r2SCAN predicts that ZnIn2Ga8 [P4/mmm] (remark: metallic, and in good metals electrons carry most of the heat) has a bulk/shear modulus ratio of 5.34, a longitudinal elastic wave velocity (vl) of 3.07 km/s, a sound velocity vT (shear mode) of 1.19 km/s, a Debye-averaged speed of sound of 1.35 km/s, a Debye characteristic temperature of 148 K and a minimum lattice thermal conductivity of 0.41 W/m-K.
r2SCAN gives ordered IrSn0.5Ge0.5 [Pmmn] (remark: metallic, and in good metals electrons carry most of the heat) a bulk/shear modulus ratio of 2.86, a longitudinal elastic wave velocity (vl) of 4.46 km/s, a sound velocity vT (shear mode) of 2.18 km/s, a Debye-averaged speed of sound of 2.45 km/s, a Debye characteristic temperature of 281 K and a minimum lattice thermal conductivity of 0.73 W/m-K.
r2SCAN predicts that monazite LaPO4 has a bulk/shear modulus ratio of 2.17, a longitudinal elastic wave velocity (vl) of 6.10 km/s, a sound velocity vT (shear mode) of 3.26 km/s, a Debye-averaged speed of sound of 3.64 km/s, a Debye characteristic temperature of 463 K and a minimum lattice thermal conductivity of 1.3 W/m-K.
r2SCAN predicts that LaMg4Rh2 [P4_2/mnm] (remark: metallic, and in good metals electrons carry most of the heat) has a bulk/shear modulus ratio of 2.87, a longitudinal elastic wave velocity (vl) of 4.44 km/s, a sound velocity vT (shear mode) of 2.16 km/s, a Debye-averaged speed of sound of 2.43 km/s, a Debye characteristic temperature of 265 K and a minimum lattice thermal conductivity of 0.65 W/m-K.
r2SCAN gives Cr3Se2S2 [C2/m] (remark: metallic, and in good metals electrons carry most of the heat) a bulk/shear modulus ratio of 2.00, a longitudinal elastic wave velocity (vl) of 5.20 km/s, a sound velocity vT (shear mode) of 2.85 km/s, a Debye-averaged speed of sound of 3.18 km/s, a Debye characteristic temperature of 358 K and a minimum lattice thermal conductivity of 0.87 W/m-K.
r2SCAN gives CaAgGe [Pnma] (remark: metallic, and in good metals electrons carry most of the heat) a bulk/shear modulus ratio of 1.73, a longitudinal elastic wave velocity (vl) of 4.42 km/s, a sound velocity vT (shear mode) of 2.53 km/s, a Debye-averaged speed of sound of 2.81 km/s, a Debye characteristic temperature of 301 K and a minimum lattice thermal conductivity of 0.68 W/m-K.
r2SCAN predicts that Sr3Zr2O7 [I4/mmm] has a bulk/shear modulus ratio of 1.75, a longitudinal elastic wave velocity (vl) of 6.92 km/s, a sound velocity vT (shear mode) of 3.94 km/s, a Debye-averaged speed of sound of 4.38 km/s, a Debye characteristic temperature of 529 K and a minimum lattice thermal conductivity of 1.4 W/m-K.
r2SCAN gives MgPd4In3 [I4/mmm] (remark: metallic, and in good metals electrons carry most of the heat) a bulk/shear modulus ratio of 3.39, a longitudinal elastic wave velocity (vl) of 4.28 km/s, a sound velocity vT (shear mode) of 1.97 km/s, a Debye-averaged speed of sound of 2.22 km/s, a Debye characteristic temperature of 257 K and a minimum lattice thermal conductivity of 0.69 W/m-K.
r²SCAN+U predicts that LiSrCoF6 [P2_1/c] has a bulk/shear modulus ratio of 2.16, a longitudinal elastic wave velocity (vl) of 4.91 km/s, a sound velocity vT (shear mode) of 2.63 km/s, a Debye-averaged speed of sound of 2.94 km/s, a Debye characteristic temperature of 372 K and a minimum lattice thermal conductivity of 1.0 W/m-K.
r2SCAN predicts that Mg7(HPO4)4(PO4)2 [P-1] has a bulk/shear modulus ratio of 1.75, a longitudinal elastic wave velocity (vl) of 7.94 km/s, a sound velocity vT (shear mode) of 4.52 km/s, a Debye-averaged speed of sound of 5.03 km/s, a Debye characteristic temperature of 691 K and a minimum lattice thermal conductivity of 2.0 W/m-K.
r²SCAN+rVV10 gives C26H14F4I2N6 [P-1] a bulk/shear modulus ratio of 2.23, a longitudinal elastic wave velocity (vl) of 3.06 km/s, a sound velocity vT (shear mode) of 1.62 km/s, a Debye-averaged speed of sound of 1.81 km/s, a Debye characteristic temperature of 240 K and a minimum lattice thermal conductivity of 0.70 W/m-K.
r²SCAN+rVV10 predicts that C13H9CdN5S5 [P-1] has a bulk/shear modulus ratio of 2.82, a longitudinal elastic wave velocity (vl) of 2.96 km/s, a sound velocity vT (shear mode) of 1.45 km/s, a Debye-averaged speed of sound of 1.63 km/s, a Debye characteristic temperature of 204 K and a minimum lattice thermal conductivity of 0.57 W/m-K.
r²SCAN+U gives Ni2VO3(PO4) [Cm] a bulk/shear modulus ratio of 2.28, a longitudinal elastic wave velocity (vl) of 7.13 km/s, a sound velocity vT (shear mode) of 3.75 km/s, a Debye-averaged speed of sound of 4.19 km/s, a Debye characteristic temperature of 560 K and a minimum lattice thermal conductivity of 1.6 W/m-K.
r2SCAN predicts that CaNbGe [P4/nmm] (remark: metallic, and in good metals electrons carry most of the heat) has a bulk/shear modulus ratio of 1.70, a longitudinal elastic wave velocity (vl) of 4.69 km/s, a sound velocity vT (shear mode) of 2.69 km/s, a Debye-averaged speed of sound of 2.99 km/s, a Debye characteristic temperature of 317 K and a minimum lattice thermal conductivity of 0.71 W/m-K.
r2SCAN gives InS [Pnnm] a bulk/shear modulus ratio of 1.41, a longitudinal elastic wave velocity (vl) of 3.30 km/s, a sound velocity vT (shear mode) of 1.99 km/s, a Debye-averaged speed of sound of 2.20 km/s, a Debye characteristic temperature of 225 K and a minimum lattice thermal conductivity of 0.48 W/m-K.
r2SCAN gives MgIn2S4 [Fd-3m] a bulk/shear modulus ratio of 2.63, a longitudinal elastic wave velocity (vl) of 5.20 km/s, a sound velocity vT (shear mode) of 2.61 km/s, a Debye-averaged speed of sound of 2.93 km/s, a Debye characteristic temperature of 309 K and a minimum lattice thermal conductivity of 0.73 W/m-K.
r²SCAN+rVV10 predicts that AuInZrTe3 [P2_1/m] has a bulk/shear modulus ratio of 2.59, a longitudinal elastic wave velocity (vl) of 2.64 km/s, a sound velocity vT (shear mode) of 1.33 km/s, a Debye-averaged speed of sound of 1.49 km/s, a Debye characteristic temperature of 145 K and a minimum lattice thermal conductivity of 0.32 W/m-K.
r2SCAN gives Ti2Ni2Ir2GaAl [P-4m2] (remark: metallic, and in good metals electrons carry most of the heat) a bulk/shear modulus ratio of 2.61, a longitudinal elastic wave velocity (vl) of 5.49 km/s, a sound velocity vT (shear mode) of 2.77 km/s, a Debye-averaged speed of sound of 3.10 km/s, a Debye characteristic temperature of 389 K and a minimum lattice thermal conductivity of 1.1 W/m-K.
r2SCAN predicts that Ca3PtAl3Si2 [P-62m] (remark: metallic, and in good metals electrons carry most of the heat) has a bulk/shear modulus ratio of 1.36, a longitudinal elastic wave velocity (vl) of 6.12 km/s, a sound velocity vT (shear mode) of 3.72 km/s, a Debye-averaged speed of sound of 4.11 km/s, a Debye characteristic temperature of 452 K and a minimum lattice thermal conductivity of 1.0 W/m-K.
r²SCAN+U gives Zn2TiWO6 [R3] a bulk/shear modulus ratio of 7.25, a longitudinal elastic wave velocity (vl) of 5.98 km/s, a sound velocity vT (shear mode) of 2.04 km/s, a Debye-averaged speed of sound of 2.32 km/s, a Debye characteristic temperature of 314 K and a minimum lattice thermal conductivity of 1.2 W/m-K.
r2SCAN gives Ni4Cu3 [I4/mmm] (remark: metallic, and in good metals electrons carry most of the heat) a bulk/shear modulus ratio of 2.35, a longitudinal elastic wave velocity (vl) of 5.70 km/s, a sound velocity vT (shear mode) of 2.97 km/s, a Debye-averaged speed of sound of 3.33 km/s, a Debye characteristic temperature of 447 K and a minimum lattice thermal conductivity of 1.3 W/m-K.
r²SCAN+rVV10 predicts that Cu2(OH)3Cl [P21/m] has a bulk/shear modulus ratio of 2.02, a longitudinal elastic wave velocity (vl) of 4.72 km/s, a sound velocity vT (shear mode) of 2.58 km/s, a Debye-averaged speed of sound of 2.87 km/s, a Debye characteristic temperature of 388 K and a minimum lattice thermal conductivity of 1.1 W/m-K.
r2SCAN gives HfZrPd [P4/mmm] (remark: metallic, and in good metals electrons carry most of the heat) a bulk/shear modulus ratio of 2.49, a longitudinal elastic wave velocity (vl) of 4.45 km/s, a sound velocity vT (shear mode) of 2.28 km/s, a Debye-averaged speed of sound of 2.55 km/s, a Debye characteristic temperature of 282 K and a minimum lattice thermal conductivity of 0.69 W/m-K.
r2SCAN gives Co5Zn [C2/m] (remark: metallic, and in good metals electrons carry most of the heat) a bulk/shear modulus ratio of 2.51, a longitudinal elastic wave velocity (vl) of 5.70 km/s, a sound velocity vT (shear mode) of 2.91 km/s, a Debye-averaged speed of sound of 3.26 km/s, a Debye characteristic temperature of 434 K and a minimum lattice thermal conductivity of 1.3 W/m-K.